At the binary-encounter-Bethe (BEB) theory on Hartree-Fock orbitals with an ωB97M-V threshold level, gaseous IrCl2Br2 (name: dibromodichloroiridium) (remark: not checked against measurements; its ionization threshold is unsure; Hartree-Fock's electronic state may differ from DFT's; a ground state's spin is unsure) shows a σ_max (total electron-impact ionization) of 17.7 Å² and an electron energy E_max at peak ionization cross section of 71 eV.
At the PBE0-D3(BJ)//ωB97X-D3(BJ) level, the gas-phase dissociative electron attachment e⁻ + SiMe3(SMe) → SiMe2(SMe)⁻ + CH3 (remark: not checked against measurements) shows a 0 K thermochemical threshold energy of 2.54 eV.
According to r²SCAN ΔSCF on r²SCAN+rVV10 geometries, an N atom (in C2H6N; bonded to 2 C, and to Al of the surface) of the adsorbed product of the step SiMe2(NMe2)2 → SiMe2(NMe2)* + NMe2* on bare α-Al2O3(0001) (coverage 0.73 per nm²) (remark: not checked against measurements; the product may have lower forms) has a N 1s core-electron binding energy shift (ΔCEBE) from N with 2 C and one Si as bonded neighbors in an isolated Me2Si(NMe2)2 molecule of -2.02 eV, an initial-state N 1s CLS (ref.: N bonded to 2 C and Si in gas-phase BDMADMS) of -1.19 eV and a N 1s final-state shift referenced to N bonded to 2 C and Si in the free Me2Si(NMe2)2 molecule of -0.83 eV.
According to ωB97M-V//ωB97X-D3(BJ), gas-phase cleavage of the parent ion IrClBr₂⁺ into the fragment ion IrBr₂⁺ and atomic Cl (remark: not checked against measurements; a ground state's spin is unsure) has a D(0 K) of 2.75 eV.
At the ωB97X-D3(BJ) level, the HfI₄ + SiH₃OH → Hf(OSiH₃)I₃ + HI transition state (gas phase) (singlet path; second reactant: a molecular model of a lone silanol, in its smallest model; surface modeled: silica) shows a Hf···I separation in the bond undergoing cleavage of 3.05 Å, a Hf-I Mayer bond order (breaking bond) of 0.44, a H···O separation in the bond undergoing cleavage of 1.44 Å, a H-O Mayer bond order (breaking bond) of 0.18, a distance between the Hf and O atoms of the bond being made of 2.01 Å and a Mayer bond order (MBO) of the Hf–O bond being formed of 0.81.
According to ωB97M-V//ωB97X-D3(BJ), the gas-phase dissociative electron attachment e⁻ + SeH → Se⁻ + H (remark: not checked against measurements) has a 0 K thermochemical threshold energy of 1.21 eV.
According to r²SCAN, a complex of N replacing O and an O-site vacancy in cubic Y₂O₃ [#206] (charge +1, atom: N with 4 Y at 2.17 to 2.47 Å, part of the defect) has a ground-state q_Bader(N) of -1.90 e.
According to HSE06 on r²SCAN geometries, an O atom (bonded to 3 Ga; 2.60 Å from the defect) at interstitial H (charge -1; as a hydroxyl; nearest metals Zn at 2.5 Å, Ga at 2.6 Å, In at 2.7 Å, Zn at 2.8 Å and Ga at 3.0 Å) in low-density a-InGaZnO₄ (ρ = 5.53 g/cm³) (remark: such values missed their lab check; a learned potential made the glass; the structure isn't a minimum in HSE06; metals trap two of the electrons, and in HSE06 such forms are almost never as stable as charge +1; includes a lasting rearrangement of the glass) has a ¹⁷O QCC (C_Q) of 4.73 MHz.